Simulation summary

Q: What does HSE06 give for Ir on the Pb site in galena (PbS) (6.25% Ir-doped) (remark: doubtful)?
A: The total magnetization of the cell is 1 μB and the highest spin moment of any atom is 0.329 μB.

Q: What does PBEsol+D3(BJ) give for Sn on the In site in a sheet of InS (substitution level 1/18) (remark: doubtful)?
A: The total magnetization of the cell is 0.500 μB and the highest spin moment of any atom is 0.100 μB.

Q: What does r2SCAN give for C on the O site in antiperovskite Ca3SnO (substitution level 1/8) (remark: doubtful: the moment doesn't fit the electron count, so bands are partly filled on this k-mesh)?
A: The total magnetization of the cell is 1.25 μB and the highest spin moment of any atom is 0.267 μB.

Task: estimate the r²SCAN+D3(BJ)-ATM result for As substituting for Zn (site 2 of 3) in 6H-ZnS (P63mc) (1 in 24).
Answer: total magnetization of the cell 1 μB and highest spin moment of any atom 0.377 μB

Q: What does r2SCAN give for N substituting for O (site 3 of 3) in Y2V2O7 (C2/m) (1 in 21)?
A: The total magnetization of the cell is 5 μB and the highest spin moment of any atom is 1.176 μB.

Task: estimate the PBEsol result for Zr on the Bi site in pyroxene-type BiGaO3 (substitution level 1/8).
Answer: total magnetization of the cell 1 μB and highest spin moment of any atom 0.101 μB

Task: estimate the LDA result for neutral interstitial Cu in In2MnZr2S6 (C2/m, no. 12) (33-atom supercell) (remark: not the ground state).
Answer: total magnetization of the cell 14 μB and highest spin moment of any atom 4.148 μB

Task: estimate the PBEsol result for neutral interstitial In in In3GaAl4N8 (Pm, no. 6) (32-atom supercell) (remark: doubtful).
Answer: total magnetization of the cell 0.330 μB and highest spin moment of any atom 0.023 μB

Q: What does LAK give for W on the Ta site (site 2 of 2) in LaLuTa2O8 (P2, no. 3) (substitution level 1/4)?
A: The total magnetization of the cell is 1 μB and the highest spin moment of any atom is 0.807 μB.

Q: What does AM05 give for Sr on the K site in KAuH3 (I4/mmm, no. 139) (substitution level 1/8) (remark: doubtful)?
A: The total magnetization of the cell is 0.006 μB and the highest spin moment of any atom is 0.000 μB.

Task: estimate the LDA result for neutral Te on the Hg site in Hg2STe (I-42d, no. 122) (32-atom supercell) (remark: doubtful: the moment doesn't fit the electron count, so bands are partly filled on this k-mesh).
Answer: total magnetization of the cell 0.662 μB and highest spin moment of any atom 0.312 μB

Q: What does B3PW91 give for Re substituting for Mn (site 1 of 2) in MgMn5O8 (I-4m2) (1 in 10) (remark: not the ground state; doubtful)?
A: The total magnetization of the cell is 38 μB and the highest spin moment of any atom is 4.525 μB.